DFT results

ordered Ba0.5Sr0.5Hf0.5Ti0.5O3 (#82) by DFT (PBEsol) → a 5.691 angstrom, cell parameter along the c axis 8.078 angstrom, ρ 6.947 g cm⁻³, mean nearest-neighbor separation 2.135 angstrom
GeSi3C3Sn (#156), [11-20] axis strained uniaxially by +1.6% by DFT (PBE) → a 3.405 angstrom, cell parameter along the c axis 11.38 angstrom, ρ 4.482 g cm⁻³, mean nearest-neighbor separation 1.969 angstrom, shortest bond length from Sn to its first coordination sphere 2.136 angstrom, distance from Sn to its farthest first-shell neighbor 2.142 angstrom
Hf2Zr7Co2As4 (#127) by DFT (PBE) → a 12.32 angstrom, cell parameter along the c axis 3.709 angstrom
InGaScAlO6 (Cm) by DFT (PBEsol) → a 11.76 angstrom, lattice parameter b 3.101 angstrom, cell parameter along the c axis 6.463 angstrom, ρ 5.186 g cm⁻³, mean nearest-neighbor separation 1.918 angstrom, interaxial angle β in the conventional cell 106.8 deg
GeSi5 (#12), [001] axis strained uniaxially by -0.5% by DFT (PBEsol) → a 6.683 angstrom, lattice parameter b 11.58 angstrom, cell parameter along the c axis 6.342 angstrom, ρ 2.883 g cm⁻³, mean nearest-neighbor separation 2.356 angstrom, shortest bond length from Ge to its first coordination sphere 2.391 angstrom
Mg3CO (#67), at p = 16 GPa by DFT (PBE) → a 7.036 angstrom, lattice parameter b 7.092 angstrom, cell parameter along the c axis 4.856 angstrom, ρ 2.766 g cm⁻³, mean nearest-neighbor separation 2.119 angstrom, shortest bond length from O to its first coordination sphere 2.156 angstrom
W3CrO12 (#8), at p = 5 GPa by DFT (r2SCAN) → a 10.50 angstrom, lattice parameter b 10.54 angstrom, cell parameter along the c axis 3.845 angstrom, ρ 6.207 g cm⁻³, mean nearest-neighbor separation 1.756 angstrom, average distance from the Cr site to its 6 nearest neighbors 1.863 angstrom
KRbSn2O3 (#166) by DFT (LDA) → a 5.948 angstrom, cell parameter along the c axis 14.27 angstrom, ρ 4.673 g cm⁻³, mean nearest-neighbor separation 2.293 angstrom